Calculated properties

r2SCAN+rVV10 predicts that polar orthorhombic (Pca21) ZrO2 with Ho on 12.5% of the cation sites and compensating vacancies on 3.12% of the O sites (stress-free, one quasi-random Zr28Ho4O62 cell, single domain, axis 1 the long one and 3 along the polarization as counted from fluorite) (remark: not checked against measurements; a more distorted form of the stress-free polar phase is lower) has an elastic stiffness C11 of 342 GPa, an elastic stiffness C22 of 364 GPa, an elastic stiffness C33 of 375 GPa, an elastic stiffness C23 of 132 GPa, an elastic stiffness C13 of 119 GPa and an elastic stiffness C12 of 145 GPa.
LDA predicts that GaN (wurtzite), Sr content 8.33% and Zr content 8.33% of cation sites (zero stress, single Ga40Sr4Zr4N48 SQS, monodomain state) (remark: not checked against measurements) has an elastic stiffness C11 of 287 GPa, an elastic stiffness C12 of 132 GPa, an elastic stiffness C13 of 108 GPa, an elastic stiffness C33 of 296 GPa and an elastic stiffness C44 of 75 GPa.
PBEsol predicts that polar orthorhombic (Pca21) ZrO2 with Mg on 6.25% of the cation sites and Nb on 12.5% of the cation sites (0 GPa, Zr26Nb4Mg2O64 quasirandom supercell, single configuration, single domain, 1-axis on the long axis, 3-axis on the polarization vector as defined from cubic fluorite) (remark: not checked against measurements) has an elastic stiffness C11 of 324 GPa, an elastic stiffness C22 of 355 GPa, an elastic stiffness C33 of 351 GPa, an elastic stiffness C23 of 117 GPa, an elastic stiffness C13 of 94 GPa and an elastic stiffness C12 of 125 GPa.
r2SCAN+rVV10 gives polar orthorhombic (Pca21) HfO2 with Lu on 6.25% of the cation sites and compensating vacancies on 1.56% of the O sites (film orientation (111), biaxial strain +2%, alloy model: one Hf30Lu2O63 SQS, domain state: single, tensor axes: 1 = long axis, 3 = P direction from the fluorite reference) (remark: not checked against measurements) an elastic stiffness C11 of 314 GPa, an elastic stiffness C22 of 383 GPa, an elastic stiffness C33 of 384 GPa, an elastic stiffness C23 of 116 GPa, an elastic stiffness C13 of 84 GPa and an elastic stiffness C12 of 114 GPa.
HSE06 gives polar Pca2₁ ZrO2 with cation-site Y and anion-site Cl fractions of 3.12% and 1.56% respectively (0 GPa, Zr31YO63Cl quasirandom supercell, single configuration, single domain, 1-axis on the long axis, 3-axis on the polarization vector as defined from cubic fluorite) (remark: not checked against measurements) an elastic stiffness C11 of 334 GPa, an elastic stiffness C22 of 383 GPa, an elastic stiffness C33 of 377 GPa, an elastic stiffness C23 of 123 GPa, an elastic stiffness C13 of 91 GPa and an elastic stiffness C12 of 127 GPa.
PBEsol predicts that polar orthorhombic (Pca21) HfO2 with Al on 12.5% of the cation sites and Mo on 6.25% of the cation sites (stress-free, one quasi-random Hf26Al4Mo2O64 cell, single domain, axis 1 the long one and 3 along the polarization as counted from fluorite) (remark: not checked against measurements) has an elastic stiffness C11 of 246 GPa, an elastic stiffness C22 of 333 GPa, an elastic stiffness C33 of 355 GPa, an elastic stiffness C23 of 109 GPa, an elastic stiffness C13 of 66 GPa and an elastic stiffness C12 of 91 GPa.
LDA predicts that polar orthorhombic (Pca21) ZrO2 with N on 3.12% of the anion sites and Cl on 3.12% of the anion sites (stress-free, Zr32O60N2Cl2 cell, single domain, axis 1 the long one and 3 along the polarization as counted from fluorite) (remark: not checked against measurements) has an elastic stiffness C11 of 391 GPa, an elastic stiffness C22 of 371 GPa, an elastic stiffness C33 of 360 GPa, an elastic stiffness C23 of 129 GPa, an elastic stiffness C13 of 120 GPa and an elastic stiffness C12 of 161 GPa.